Within r²SCAN+D3(BJ), a chlorine substitutional on selenium (Cl_Se) (next to 3 Sn) in HfSnSe4 (space group P-3m1, no. 164) (1 out of 16) is found to have a unit-cell parameter a of 3.792 angstrom, a cell length c of 12.44 angstrom, a mean dopant-site bond length (CN = 3) of 2.786 angstrom and a change in cell volume per atom of 0.340 %.
A bismuth substitutional on silicon (Bi_Si) (6-fold site) in Pt2Si3 (space group P63/mmc, no. 194) (Bi doping level: 16.7%) was studied in DFT (r2SCAN), where its unit-cell parameter a equals 3.959 angstrom, its cell length c equals 12.98 angstrom, its mean dopant-site bond length (CN = 6) equals 2.985 angstrom and its change in cell volume per atom equals 10.85 %.
Within DFT (r2SCAN), a silver substitutional on magnesium (Ag_Mg) in Mg2Cu3P (space group P63/mmc, no. 194) (1 out of 12) is found to have a unit-cell parameter a of 4.977 angstrom, a cell length c of 7.721 angstrom, a mean dopant-site bond length (CN = 16) of 2.899 angstrom and a change in cell volume per atom of -0.191 %.
Within DFT (r2SCAN), Rh substituting for Y in AlB2-type YB2 (space group P6/mmm) (1 in 8) is found to have a unit-cell parameter a of 3.238 angstrom, a cell length c of 3.824 angstrom, a mean dopant-site bond length (CN = 12) of 2.638 angstrom and a change in cell volume per atom of -4.738 %.
RhAu7 (space group Fm-3m) was studied in DFT (r2SCAN), where its unit-cell parameter a equals 8.164 angstrom.
cobalt(II) telluride (space group P4/nmm, no. 129) was studied in r²SCAN+rVV10, where its unit-cell parameter a equals 3.709 angstrom, its cell length c equals 6.037 angstrom, its density ρ equals 7.460 g/cm3, its average nearest-neighbor distance ⟨dNN⟩ equals 2.454 angstrom and its average layer-to-layer distance equals 6.037 angstrom. As measured, CoTe (B8, P63/mmc) has a density of 8.77 g/cm³.
Ti2NbSn (space group Ama2, no. 40) was studied in DFT (r2SCAN), where its unit-cell parameter a equals 5.298 angstrom, its b-axis length equals 7.440 angstrom and its cell length c equals 7.358 angstrom.
A silicon substitutional on arsenic (Si_As) (site 3 of 3) in Al7N2As5 (space group Cm, no. 8) (1 out of 10) was studied in DFT (r2SCAN), where its unit-cell parameter a equals 6.435 angstrom, its b-axis length equals 26.57 angstrom, its cell length c equals 3.655 angstrom, its mean dopant-site bond length (CN = 4) equals 2.429 angstrom and its change in cell volume per atom equals -0.415 %.